Computed values

AuPd7 in Fm-3m / DFT (r2SCAN) / N(EF) including spin-orbit coupling: 1.37 per eV per atom